Computed values

We ran ωB97M-V//ωB97X-D3(BJ) on the gas-phase dissociative electron attachment e⁻ + MoPhCl5 → MoCl5⁻ + Ph (remark: not checked against measurements; far from the other functionals) and found that its thermochemical threshold energy at 0 K is -3.77 eV.
When the appearance of O⁺ from gaseous SOI₂ under electron impact (co-products: SI₂ + 2 e⁻) is calculated with r2SCAN-D4//ωB97X-D3(BJ) (remark: not checked against measurements), the thermochemical threshold energy at 0 K is 17.92 eV.
We ran ωB97M-V//ωB97X-D3(BJ) on the reaction CF₂=CH(g) + e⁻ → C₂HF⁺(g) + F(g) + 2e⁻ (parent molecule: 2,2-difluorovinyl radical) (remark: not checked against measurements) and found that its thermochemical threshold energy at 0 K is 13.71 eV.
When dissociative electron attachment to gas-phase SiH₂(SH) yielding H⁻ and SiH(SH) is calculated with ωB97M-V//ωB97X-D3(BJ) (remark: not checked against measurements), the thermochemical threshold energy at 0 K is 1.39 eV.